Computed values

compound  case  theory  remark  result
amorphous InGaZnO4  In atom (bonded to 5 O; 3.90 Å from the defect) at an O vacancy holding one H (charge -1; as H on metal; the missing O was bonded to 1 In, 1 Ga and 2 Zn; nearest metals Ga at 2.0 Å, In at 2.1 Å, Zn at 2.3 Å, Zn at 2.4 Å and In at 3.6 Å)  HSE06 on r2SCAN geometries  such values missed their lab check, which had only other elements; a learned potential made the glass; it may ionize in a larger cell; metals trap two of the electrons, and in HSE06 such forms are almost never as stable as charge +1  quadrupole coupling C_Q of ¹¹⁵In 164 MHz
amorphous In2O3  In atom (bonded to 4 O and 1 H; to 4 O without the defect; 1.99 Å from the defect) at interstitial H (charge -1; as H on metal; nearest metals In at 1.8 Å, In at 2.0 Å, In at 2.8 Å, In at 3.2 Å and In at 3.3 Å)  LAK on r2SCAN geometries  such values missed their lab check, which had only other elements; a learned potential made the glass; usually not the lowest form at this charge  quadrupole coupling C_Q of ¹¹⁵In 167 MHz
amorphous In-Ga-Zn-O (In:Ga:Zn = 3:1:1)  In atom (bonded to 5 O; 3.93 Å from the defect) at an O vacancy (charge +2; the missing O was bonded to 3 In; nearest metals In at 2.2 Å, In at 2.2 Å, In at 2.7 Å, In at 3.4 Å and In at 3.6 Å)  LAK on r2SCAN geometries  such values missed their lab check, which had only other elements; a learned potential made the glass; includes a lasting rearrangement of the glass  quadrupole coupling C_Q of ¹¹⁵In 279 MHz
amorphous In-Ga-Zn-O (In:Ga:Zn = 3:1:2)  In atom (bonded to 5 O; to 4 O without the defect; 3.71 Å from the defect) at an O vacancy holding one H (charge +1; as H on metal; the missing O was bonded to 3 In; nearest metals In at 2.0 Å, In at 2.3 Å, In at 2.5 Å, Zn at 3.6 Å and In at 3.7 Å)  HSE06 on r2SCAN geometries  such values missed their lab check, which had only other elements; a learned potential made the glass; the sign means little, as η is near 1  quadrupole coupling C_Q of ¹¹⁵In 117 MHz
amorphous In-Ga-Zn-O (In:Ga:Zn = 10:1:1)  In atom (bonded to 5 O at 2.07 to 2.20 Å), defect-free, melt-quenched sample 2  r2SCAN with semicore states  such values missed their lab check, which had only other elements; a learned potential made the glass  quadrupole coupling C_Q of ¹¹⁵In -175 MHz
amorphous In-Ga-Zn oxide (In:Ga:Zn = 4:2:3)  In atom (bonded to 6 O; 3.86 Å from the defect) at an O vacancy holding two H (charge +2; as one H on metal and a hydroxyl; the missing O was bonded to 2 In and 2 Ga; nearest metals Ga at 1.8 Å, Ga at 2.2 Å, In at 2.4 Å, In at 2.5 Å and Zn at 3.5 Å)  HSE06 on r2SCAN geometries  such values missed their lab check, which had only other elements; a learned potential made the glass  quadrupole coupling C_Q of ¹¹⁵In -250 MHz
amorphous In-Ga-Zn-O (In:Ga:Zn = 2:1:2)  In atom (bonded to 4 O; 3.50 Å from the defect) at interstitial H (charge +1; as a hydroxyl; nearest metals Zn at 2.4 Å, Zn at 2.5 Å, In at 2.8 Å, Ga at 3.0 Å and In at 3.1 Å)  HSE06 on r2SCAN geometries  such values missed their lab check, which had only other elements; a learned potential made the glass  quadrupole coupling C_Q of ¹¹⁵In -192 MHz
amorphous InZnO_x (In/Zn = 1/2)  In atom (bonded to 5 O at 2.05 to 2.19 Å), defect-free, melt-quenched sample 2  HSE06 on r2SCAN geometries  such values missed their lab check, which had only other elements; a learned potential made the glass  quadrupole coupling C_Q of ¹¹⁵In -75 MHz
amorphous In-Ga-Zn oxide (In:Ga:Zn = 1:3:2)  In atom (bonded to 5 O at 2.04 to 2.27 Å), defect-free, quenched sample 4  LAK on r2SCAN geometries  such values missed their lab check, which had only other elements; a learned potential made the glass  quadrupole coupling C_Q of ¹¹⁵In -152 MHz
amorphous In-Ga-Zn-O (In:Ga:Zn = 2:1:3)  In atom (neighbours O at 1.99, 2.03, 2.10 and 2.13 Å; nearest metal Zn at 3.16 Å; 2.36 Å from the defect) at an O vacancy (charge +2; the missing O was bonded to 1 In, 1 Ga and 2 Zn; nearest metals Zn at 2.1 Å, Zn at 2.2 Å, In at 2.4 Å, Ga at 2.5 Å and In at 3.0 Å)  r²SCAN  such values missed their lab check, which had only other elements; a learned potential made the glass  quadrupole coupling C_Q of ¹¹⁵In -380 MHz; field-gradient asymmetry η 0.57
amorphous In-Ga-Zn-O (In:Ga:Zn = 2:1:1)  In atom (bonded to 6 O; 3.76 Å from the defect) at interstitial H (charge +1; as a hydroxyl; nearest metals Zn at 2.5 Å, Ga at 2.5 Å, In at 2.6 Å, Ga at 2.7 Å and In at 2.8 Å)  r²SCAN  such values missed their lab check, which had only other elements; a learned potential made the glass  quadrupole coupling C_Q of ¹¹⁵In -109 MHz; field-gradient asymmetry η 0.42
amorphous InZnO_x (In/Zn = 1/1)  In atom (bonded to 6 O at 2.09 to 2.35 Å), defect-free, melt-quenched sample 1  LAK on r2SCAN geometries  such values missed their lab check, which had only other elements; a learned potential made the glass  quadrupole coupling C_Q of ¹¹⁵In -140 MHz
amorphous In-Ga oxide (In:Ga = 1:1)  In atom (bonded to 6 O; 3.71 Å from the defect) at an O vacancy holding one H (charge +1; as H on metal; the missing O was bonded to 1 In and 2 Ga; nearest metals Ga at 1.8 Å, Ga at 2.2 Å, In at 2.5 Å, Ga at 2.8 Å and In at 3.6 Å)  LAK on r2SCAN geometries  such values missed their lab check, which had only other elements; a learned potential made the glass  quadrupole coupling C_Q of ¹¹⁵In 68 MHz
amorphous In-Ga-Zn oxide (In:Ga:Zn = 2:2:1)  In atom (bonded to 6 O; 3.95 Å from the defect) at interstitial H (charge +1; as a hydroxyl; nearest metals Zn at 2.5 Å, Zn at 2.6 Å, Ga at 2.7 Å, In at 2.7 Å and In at 2.9 Å)  HSE06 on r2SCAN geometries  such values missed their lab check, which had only other elements; a learned potential made the glass  quadrupole coupling C_Q of ¹¹⁵In 146 MHz
amorphous In-Ga-Zn-O (In:Ga:Zn = 5:1:3)  In atom (bonded to 5 O at 2.04 to 2.38 Å), defect-free, melt-quenched sample 2  LAK on r2SCAN geometries  such values missed their lab check, which had only other elements; a learned potential made the glass  quadrupole coupling C_Q of ¹¹⁵In -380 MHz
amorphous In-Ga-Zn-O (In:Ga:Zn = 1:1:2)  In atom (bonded to 6 O at 2.12 to 2.28 Å), defect-free, melt-quenched sample 2  r2SCAN with semicore states  such values missed their lab check, which had only other elements; a learned potential made the glass; the sign means little, as η is near 1  quadrupole coupling C_Q of ¹¹⁵In 150 MHz
amorphous InZnO_x (In/Zn = 5/1)  In atom (bonded to 5 O; to 4 O without the defect; 3.95 Å from the defect) at an O vacancy (charge +2; the missing O was bonded to 4 In; nearest metals In at 2.1 Å, In at 2.2 Å, In at 2.4 Å, In at 2.8 Å and In at 3.6 Å)  HSE06 on r2SCAN geometries  such values missed their lab check, which had only other elements; a learned potential made the glass; the sign means little, as η is near 1  quadrupole coupling C_Q of ¹¹⁵In 138 MHz
amorphous In-Ga oxide (In:Ga = 2:1)  In atom (bonded to 5 O and 1 H; to 6 O without the defect; 2.33 Å from the defect) at an O vacancy holding two H (charge +2; as one H on metal and a hydroxyl; the missing O was bonded to 4 In; nearest metals In at 2.1 Å, In at 2.2 Å, In at 2.3 Å, In at 2.6 Å and In at 3.6 Å)  LAK on r2SCAN geometries  such values missed their lab check, which had only other elements; a learned potential made the glass  quadrupole coupling C_Q of ¹¹⁵In 225 MHz
amorphous In-Ga-Zn-O (In:Ga:Zn = 2:3:1)  In atom (bonded to 5 O and 1 H; to 6 O without the defect; 1.86 Å from the defect) at an O vacancy holding one H (charge -1; as H on metal; the missing O was bonded to 2 In and 1 Ga; nearest metals Ga at 1.8 Å, In at 2.2 Å, In at 2.2 Å, Ga at 3.4 Å and In at 3.5 Å)  HSE06 on r2SCAN geometries  such values missed their lab check, which had only other elements; a learned potential made the glass; it may ionize in a larger cell; metals trap two of the electrons, and in HSE06 such forms are almost never as stable as charge +1; includes a lasting rearrangement of the glass  quadrupole coupling C_Q of ¹¹⁵In -219 MHz